At the DFT-HSE06 level, a barium-for-hafnium substitution in monoclinic HfO2 in P21/c (charge -1, spin 1/2, about C1 symmetry, nucleus: Hf with 7 O at 2.04 to 2.21 Å, 2.16 Å from the atom with the most spin) (remark: this charge is never the stable one) shows an integrated spin magnetization in the atom's Voronoi volume of -0.007 electrons, a p-orbital spin population in the atom's PAW sphere of -0.001 electrons and a d-projected spin magnetization within the atom's PAW sphere of -0.006 electrons.